[OFR2] monoclinic ZrV2SeS5 (space group Cm, #8): density of states within about 0.2 eV of the Fermi level = 0.452 states/eV per atom, spin polarisation near the Fermi level = 87.31 %, largest spin moment on one atom = 1.137 μB
[r2SCAN] orthorhombic Mn3Co4Ga (space group Cmmm, #65): density = 8.455 g/cm³, mean distance to the nearest neighbour = 2.462 Å